Calculated properties

## NbIrGe (No. 62), (2 1 0) surface plane
r²SCAN results
surface formation energy: 1.9 J/m2

## Sc₃GeC (No. 221), (3 1 0) surface plane
r²SCAN results
surface formation energy: 1.7 J/m2

## Ti₅Si₄ (No. 92), (2 1 1) surface plane
r²SCAN results
surface formation energy: 2.2 J/m2

## YCuPb (P63mc), (0001) surface
r²SCAN results
surface formation energy: 1.4 J/m2

## Mg₄Al (No. 12), (0 0 1) surface plane
r2SCAN+rVV10 results
surface formation energy: 0.7 J/m2

## Ti₃ON (No. 161), (101̄4) surface plane
r²SCAN results
surface formation energy: 2.2 J/m2

## BaNi₂P₂ (No. 139), (1 0 2) surface plane, no spin
r²SCAN results
surface formation energy: 0.8 J/m2

## NdMg2Ag (Fm-3m), (111) surface
r²SCAN results
surface formation energy: 0.9 J/m2

## chalcopyrite BeGeAs₂, (1 1 0) surface plane
r²SCAN results
surface formation energy: 0.9 J/m2

## Mg₃CdGa₈Sn₄N₁₆ (No. 119), (1 0 0) surface plane
r²SCAN results
surface formation energy: 1.9 J/m2

## Co₈Ir (No. 139), (3 0 1) surface plane
r²SCAN results
surface formation energy: 2.3 J/m2

## Au₇Hg (No. 225), (3 3 1) surface plane
r2SCAN+rVV10 results
surface formation energy: 1.2 J/m2